With PET-OMat-S (machine-learned potential), we obtain for the (010) surface of ZnCd2MgTe4 (Cm) (4.6 Å thin film) a surface energy of 0.18 J/m2. Calculations on NiB (nickel monoboride) (Cmcm) with vdW-DF-C09 yield a density of states within about 0.4 eV of the Fermi level of 0.334 states/eV per atom.